{"formula": "SnSi7C8", "sg": "R3m", "case": "-1% biaxial strain in the (0001) plane", "xc": "PET-OMat-S+D3(BJ) (machine-learned potential)", "mean atomic volume [Å^3/atom]": 10.7}
{"formula": "KNaHI", "sg": "P4mm", "xc": "WC", "average electron effective mass [mₑ]": 0.38}
{"formula": "Hg2Zn3S4Se", "sg": "Imm2", "case": "+4.5% shear strain between [100] and [010]", "xc": "PBEsol", "⟨d_NN⟩ [Å]": 2.388, "d_min(S–first shell) [Å]": 2.338, "maximum first-shell S–neighbour separation r_max [Å]": 2.538}
{"formula": "CdF2 (cadmium fluoride)", "sg": "P3121", "xc": "PBE", "average electron effective mass [mₑ]": 0.36, "experimental value": "CdF2 (Fm-3m): electron mass = 0.4 m_e"}